First-principles data

At the r2SCAN+U+V (U and V by linear response) level, ReVCl6 (space group P-31m) (element: V) shows a r2SCAN+U+V band gap of 2.97 eV. At the r2SCAN+rVV10 level, SrHgTe2 (space group C2/m) shows a density of 6.24 g/cm^3, a ΔE vs. competing phases of 135 meV/atom and a cohesive energy of 2.89 eV per atom.